Calculated properties

Task: estimate the r2SCAN result for orthorhombic perovskite barium cerate [Pnma, No. 62].
Answer: max. principal κ$_L$ (300 K, BTE, r2SCAN) 1.96 W/(m·K)

Task: estimate the r2SCAN result for a (110) slab of AgZn$_2$AlSe$_4$ [I$\bar{4}$2m, No. 121].
Answer: surface energy per unit area 0.42 J/m²

Q: What does r2SCAN give for the (100) surface of B2 MnZn [Pm-3m]?
A: The surface energy per unit area is 1.66 J/m².

Q: What does r2SCAN give for manganese tetraboride [Pnnm, No. 58]?
A: The largest local moment is 0.73 μB.

Task: estimate the HSE06 result for Li$_2$MgSi [P$\bar{4}$3m, No. 215].
Answer: largest eigenvalue of the κ$_l$ tensor at room temperature (HSE06 + BTE) 3.38 W/(m·K) and Δκ$_L$/κ$_L$ from natural to isotopically pure composition (HSE06, 300 K) 0.83 %

Q: What does phonons alone in r2SCAN, at 300 K give for MgPd$_2$ [Pnma, No. 62]?
A: The electron λ$_{mfp}$ (300 K, r2SCAN) is 39.0 nm.

Q: What does HSE06 give for Hg$_2$ZnS$_3$ [Imm2, No. 44]?
A: The calculated VBM–CBM gap is 1.11 eV.

Task: estimate the Boltzmann equation in r2SCAN+rVV10 result for Sc$_2$GeSe [P4/mmm, No. 123] (temperature: 300).
Answer: average phonon linewidth-to-frequency ratio at room temperature from the Boltzmann transport equation with r2SCAN 0.40 % and relative coherence contribution to the lattice thermal conductivity at room temperature (BTE, r2SCAN) 0.00 %

Task: estimate the r2SCAN result for the (310) surface of Tb5As4S [I4/m].
Answer: work function Φ 3.39 eV

Q: What does r2SCAN give for a (31$\bar{1}$) slab of Cd$_2$Ge$_2$AsP$_3$ [C2, No. 5]?
A: The surface energy per unit area is 0.76 J/m².

Q: What does vdW-DF-cx give for Ca$_7$Tl$_2$AlO$_2$ [Amm2, No. 38]?
A: The cell volume per atom is 22.6 Å³/atom.

Q: What does r2SCAN, with independent particles give for Cu$_{16}$Zn$_6$Si$_7$ [Fm$\bar{3}$m, No. 225]?
A: The k$_{film}$(365 nm) is 3.49 and the n$_{film}$(365 nm) is 1.91.

Task: estimate the r2SCAN result for PuIr$_3$B$_2$ [P6/mmm, No. 191].
Answer: formation energy -0.67 eV per atom

Q: What does r2SCAN+U give for BaFe(PO4)F2 [P21/c]?
A: The density is 4.60 g/cm3 and the energy above the convex hull of competing phases is -49 meV per atom.

Q: What does r2SCAN give for Hf$_5$TiC$_5$ [C2/m, No. 12]?
A: The magnetization M is 0.00 μ_B/atom.

Task: estimate the r2SCAN result for a (104) slab of Nb$_3$Cu [P4/nmm, No. 129].
Answer: work function Φ 4.44 eV

Task: estimate the rev-vdW-DF2 result for LaGeBi [Cmcm, No. 63].
Answer: density 8.23 g/cm3, energy above the convex hull of competing phases -5 meV per atom and density of states at the Fermi level 0.33 per eV per atom

Task: estimate the r2SCAN result for Zn$_2$GaO$_2$N [P6$_3$mc, No. 186].
Answer: calculated smallest direct band-gap energy E$_g$,dir 1.50 eV

Task: estimate the r2SCAN+rVV10 result for a (151) slab of dichlorodifluoromethane [Fdd2, No. 43].
Answer: surface energy per unit area 0.10 J/m²

Q: What does PBEsol give for ScGe2 [Cmcm]?
A: The magnetization M is 0.00 μ_B/atom.

Q: What does r2SCAN's bands fitted to HSE06's (with spin-orbit coupling) give for AgInSnSe$_4$ [I$\bar{4}$, No. 82]?
A: The HSE06 band gap of the underlying bands, including spin–orbit coupling is 1.49 eV.

Task: estimate the HSE06 result for CuScAs2O7 [C2].
Answer: calculated VBM–CBM gap 2.13 eV

Q: What does strained cells' stresses (r2SCAN) give for Cs2AgBiCl6 double perovskite [Fm-3m]?
A: The longitudinal elastic constant supplied to AMSET is 42 GPa.

Task: estimate the r2SCAN result for delafossite copper scandium oxide [R$\bar{3}$m, No. 166].
Answer: magnetization M 0.00 μ_B/atom

Task: estimate the r2SCANh result for CaGa2Se4 [Fddd] (remark: without LO-TO splitting).
Answer: highest-frequency Γ mode without LO–TO splitting 300 cm^-1

Task: estimate the r2SCAN+U result for RaCu(AsO$_4$)F [P2$_1$2$_1$2$_1$, No. 19].
Answer: calculated smallest direct band-gap energy E$_g$,dir 2.33 eV

Task: estimate the HSE06 result for Pb$_2$VO$_2$(SeO$_3$)$_2$Cl [P2$_1$, No. 4].
Answer: calculated smallest direct band-gap energy E$_g$,dir 2.50 eV

Task: estimate the PBEsol result for Rb3In2Sb2 [Immm].
Answer: formation energy -0.34 eV per atom

Q: What does r2SCAN+U give for LiMnVO$_4$ [Cmcm, No. 63]?
A: The r2SCAN+U BTE phonon MFP at 50% thermal conductivity accumulation at room temperature is 21.7 nm and the relative weight of four-phonon processes in the scattering of heat-conducting phonons at room temperature (r2SCAN+U Boltzmann transport) is 6.7 %.

Q: What does r2SCAN give for BaAg$_2$SnS$_4$ [I222, No. 23]?
A: The electronic part of the relative permittivity at the r²SCAN level is 5.96.

Task: estimate the HSE06 result for Rb$_3$Ag$_2$F$_6$ [C2/c, No. 15].
Answer: calculated smallest direct band-gap energy E$_g$,dir 2.50 eV

Q: What does r2SCAN give for Sr$_8$Sc$_4$Ga$_4$O$_{19}$ [Cm, No. 8]?
A: The K$_0$ is 112 GPa.